Calculated properties

compound  symmetry  case  functional  result  measured
2H-SnS2  P-3m1, no. 164  (0001) plane strained biaxially by +1.2%  vdW-DF-cx  calculated band gap 1.0 eV  unstrained SnS2 (hexagonal, P-3m1): band gap 2.3 eV
TaNb2VN4  R3m  at 4.5 GPa  PET-OMat-S (machine-learned potential)  volume 10 Å³ per atom  -
cubic SrTiO3  -  uniaxially strained by +0.8% along [111]  PBEsol  lattice constant a 3.901 Å; density 5.131 g/cm³; mean distance to the nearest neighbour 2.110 Å; shortest distance from O to its first shell of neighbours 1.951 Å; longest distance from O to its first shell of neighbours 1.951 Å; mean transverse strain -0.191 %  unstrained SrTiO3 (Pm-3m): density 5.13 g/cm³ (specific gravity); unstrained SrTiO3 (cubic perovskite, Pm-3m): a = 3.9 Å (ceramic, 298 K, powder XRD)
Fe4Pt3Pd  Cmmm, no. 65  (010) plane strained biaxially by +0.5%  PET-OMat-S (machine-learned potential)  energy relative to the unstrained cell 0.833 meV/atom; mean in-plane stress, positive in tension 1.890 GPa  -